First-principles data

pristine am-Al2O3 surface, surface Al atom (bonded to 3 O, and to Cl of the adsorbate; 0.1 Å below the adsorbate-free surface's top heavy atom) beside intact adsorbed TiCl4, areal coverage of 0.90 per square nanometer | HSE06 ΔSCF on r²SCAN+rVV10 geometries (remark: its lab check passed, but had no case like this; one small patch, and a learned potential made the glass; its calibration, in a metal, may not carry over; at best metastable, as a reacted form is lower) | Al 2p3/2 core ionization energy (relative to the vacuum level of the surface with no adsorbate, calibrated using one experimental peak) 80.04 eV
Al(111) (clean surface), surface Al atom (bonded to 6 Al, and to F of the adsorbate; 0.4 Å above the adsorbate-free surface's top heavy atom; one of 2 alike) beside reacted XeF2 (split into Xe (with no bond to the surface) and 2 × F (on Al)), areal coverage of 0.91 per square nanometer | r²SCAN ΔSCF on r²SCAN+rVV10 geometries (remark: its lab check passed, but had no case like this; other products may be lower) | Al 2p3/2 core-level binding energy relative to EF (calibrated against one experimental peak) 72.94 eV | XPS chemical shift of Al 2p3/2 from the substrate component 0.29 eV | initial-state contribution to the substrate-referenced aluminum 2p3/2 binding-energy shift 0.02 eV | screening component of the substrate-referenced aluminum 2p3/2 binding-energy shift 0.27 eV
AlN(10-10), with one NH2 on each top Al and one H on each top N, surface Al atom (bonded to 3 N, and to F of the adsorbate; 1.8 Å below the adsorbate-free surface's top heavy atom) beside reacted WF6 (split into F5H2NW (with NH2 from the slab, on N) and F (on Al)), coverage 1.08 per nm² | PBEsol ΔSCF on r²SCAN+rVV10 geometries (remark: its lab check passed, but had no case like this; its calibration, in a metal, may not carry over; other products may be lower) | Al 2p3/2 core ionization energy (relative to the vacuum level of the surface with no adsorbate, calibrated using one experimental peak) 77.52 eV
Si0.5Ge0.5(100)-(2×1):H with one H per dimer atom, Al atom (in C2H6Al; bonded to 2 C, and to Si of the surface) of the adsorbed product of the step Si-H* + AlMe3 → Si-AlMe2* + CH4, areal coverage of 0.82 per square nanometer | PBEsol ΔSCF on r²SCAN+rVV10 geometries (remark: its lab check passed, but had no case like this; one random arrangement of the alloy; its calibration, in a metal, may not carry over; the product may have lower forms) | Al 2p3/2 core ionization energy (relative to the vacuum level of the surface with no adsorbate, calibrated using one experimental peak) 77.92 eV
(101) face of alpha-cristobalite SiO2 carrying 4.9 hydroxyls per square nanometre as single silanols, Al atom (in CH6AlN2; bonded to N and C, and to 2 O of the surface) of the adsorbed product of the step O-AlMe2* + N2H4 → O-AlMe(NHNH2)* + CH4 (earlier: AlMe3 monomer binds at O-H and loses Me as CH4), areal coverage of 0.61 per square nanometer | r²SCAN ΔSCF on r²SCAN+rVV10 geometries (remark: its lab check passed, but had no case like this; its calibration, in a metal, may not carry over; the product may have lower forms) | Al 2p3/2 core ionization energy (relative to the vacuum level of the surface with no adsorbate, calibrated using one experimental peak) 79.60 eV